At the HSE06 on r2SCAN geometries level, an O atom (bonded to 3 In and 1 Ga; 3.52 Å from the defect) at an O vacancy (charge 0; the missing O was bonded to 3 In; nearest metals In at 1.9 Å, In at 1.9 Å, In at 2.5 Å, In at 3.0 Å and Ga at 3.4 Å) in amorphous In-Ga-Zn oxide (In:Ga:Zn = 3:2:1) (remark: such values missed their lab check; a learned potential made the glass) shows a ¹⁷O C_Q of -2.45 MHz. According to r²SCAN, an O atom (bonded to 3 In; 3.87 Å from the defect) at interstitial H (charge -1; as H on metal; nearest metals In at 1.8 Å, In at 1.9 Å, In at 3.0 Å, In at 3.4 Å and Zn at 3.7 Å) in indium zinc oxide (amorphous, 2 In per 1 Zn) (remark: such values missed their lab check; a learned potential made the glass; usually not the lowest form at this charge; includes a lasting rearrangement of the glass) has a ¹⁷O C_Q of 3.68 MHz and a quadrupolar asymmetry of 0.70.